Formula  Symmetry  Case  Theory  Average of the two in-plane principal stresses (tension taken as positive) [GPa]
Ge4Si  Imma, #74  under biaxial strain of -2.25% in the (010) plane  PBEsol  -3.947